Calculated properties

| formula | space group | system | theory | remark | result |
|---|---|---|---|---|---|
| wurtzite Al₀.₆₇Sc₀.₃₃N(0001) capacitor with short-circuited Pt(111) electrodes | - | 8 cation planes thick, ordered alloy with zigzag chains of the rarer cation, fcc Pt strained to fit the film, abrupt single-domain model, polarized from bottom to top, with one added H atom in the layer of cation plane 7 from the bottom, one per 55 Å², neutral cell, planes counted from the interface that the polarization points away from | r²SCAN+rVV10 | not checked against measurements | out-of-plane polar cation-anion offset in cation plane 1 0.42 Å; out-of-plane polar cation-anion offset in cation plane 2 0.49 Å; out-of-plane polar cation-anion offset in cation plane 3 0.49 Å; out-of-plane polar cation-anion offset in cation plane 4 0.49 Å; out-of-plane polar cation-anion offset in cation plane 5 0.49 Å; out-of-plane polar cation-anion offset in cation plane 6 0.48 Å |
| substitutional N on an O site with added F near the amorphous Al₂O₃/amorphous InGaZnO₄ interface | - | in the amorphous InGaZnO₄, 0.2 Å away from interface 1 | hybrid DFT (HSE06) | one site in one model; the glass itself may hold the carrier; includes a wider rearrangement of the stack; an unsure charge correction; its depth differs with its charge; this method missed its lab check | transition level above valence band of amorphous InGaZnO4 (+6/+4) 0.90 eV |
| amorphous In-Ga-Zn oxide (In:Ga:Zn = 1:2:1) | - | O atom (bonded to 1 In, 2 Ga and 1 Zn at 1.86 to 2.35 Å), defect-free, quenched sample 8 | DFT (r2SCAN) | such values missed their lab check; a learned potential made the glass | quadrupole coupling C_Q of ¹⁷O 1.96 MHz; field-gradient asymmetry η 0.76 |
| hydroxyl-terminated monoclinic HfO₂(1̄11) with 2.3 terminal and 2.3 bridged OH per nm² | - | gain peak (mostly the C-H stretch of CH3 bonded to Al and Hf; the higher in wavenumber of 2 such) in the infrared difference spectrum (after less before, reacting groups only, field normal to the surface, 20 cm-1 line width) of the step O-H* + AlMe3 → O-AlMe2* + CH4, in-plane cell area of 1.3 nm² | r²SCAN+rVV10 | such values missed their lab check in r2SCAN+rVV10; the product may have lower forms | harmonic wavenumber 3003 cm-1 |
| gas-phase dissociative ionization e⁻ + MgCp(SiH3) → Mg(SiH3)⁺ + Cp + 2 e⁻ | - | - | ωB97M-V//ωB97X-D3(BJ) | not checked against measurements | thermochemical threshold energy at 0 K 10.04 eV |
| clean Ge(111)-2×2 with adatoms | - | reaction SiH3CH3(g) → SiH3* + CH3* (dissociative adsorption; SiH3 goes to the Ge rest atom and CH3 to the Ge adatom) at an adatom and the nearest rest atom (bare Ge and bare Ge), 1.66 nm² cell | HSE06-D3(BJ)//r²SCAN+rVV10 | r2SCAN+rVV10 missed its lab check on barriers | activation barrier (from the adsorbed state) 1.62 eV; transition-state energy (relative to the separated reactants) 1.16 eV; reverse barrier 2.25 eV; overall barrier (largest rise from any state to a later one) 1.62 eV |
| hafnium silicate | I4₁/amd | oxygen vacancy complexed with antisite silicon on the hafnium sublattice, charge -1, spin 1/2, about C1 symmetry, nucleus: O with 1 Si at 1.61 Å and 1 Hf at 2.16 Å, 2.38 Å from the atom with the most spin | DD-PBE0 on HSE06 geometries | - | isotropic ¹⁷O hyperfine coupling a -90.7 MHz; axial ¹⁷O hyperfine coupling b (A∥ = a + 2b) -8.22 MHz; quadrupole coupling eQVzz/h of ¹⁷O 2.85 MHz; net spin on the atom (in its Voronoi cell) 0.066 electrons |
| OH-terminated α-cristobalite SiO₂(101) with 4.9 single Si-OH groups per nm² | - | band of the rock of CH3 bonded to Si (the highest in wavenumber of 3 such; 3 modes per cell) at the reacting site before the step O-SiMe3* + HfCl4 → O-HfCl3* + SiMe3Cl (earlier: SiMe3(NMe2) binds at O-H and loses NMe2 as HNMe2), in-plane cell area of 1.6 nm² | DFT (PBEsol) | not checked against measurements; rough, from few k-points | infrared intensity (per cell, summed over both in-plane directions) 370 km/mol |
| H-covered Si(111) with one adatom bound to each topmost Si | - | etch step (*Si)GeI3 + H2O(g) → *SiH + GeI3(OH)(g) (H2O breaking the last Ge-Si back bond), simulation cell of 1.15 nm² | r²SCAN+rVV10 | not checked against measurements | adsorption energy before reaction (negative if bound) -0.27 eV; reaction energy (from the separated reactants to the separated products) 0.46 eV; reaction energy (from the separated reactants to the adsorbed products, before desorption) 0.09 eV; desorption energy of the gaseous product 0.37 eV |
| p(2×2) asymmetric-dimer phase of clean Si₀.₅Ge₀.₅(100) | - | Cl atom (bonded to Mo) of intact adsorbed MoO2Cl2, coverage 0.82 × 10¹⁴ cm⁻² | PBEsol ΔSCF on r²SCAN+rVV10 geometries | its lab check passed, but had no case like this; one random arrangement of the alloy; at best metastable, as a reacted form is lower; less sure, as electrons probably drifted into a level that the hole pulls down | core-level Cl 2p3/2 binding energy (from the vacuum level of the adsorbate-free surface, calibrated to one measured line) 203.37 eV |
| third transition state in the aqueous cleavage of the Si-O bond of Si(OH)3-OSi(CH3)3 (a cluster model of a silylated oxide or low-k film) by HF with H3O⁺ | - | 3 further explicit waters, etchant at 1 mol/L, its parts already together, associative path; at this point: H transfer | B3LYP-D4/C-PCM | - | Si-O distance (bond to the leaving group) 1.869 Å; magnitude of the imaginary frequency 303 cm-1 |
| clausthalite (lead selenide) | - | interstitial silver | DD-RSH-CAM | a lower state may be missing; this method missed its lab check | highest stable charge 1 e; lowest stable charge 0.00 e |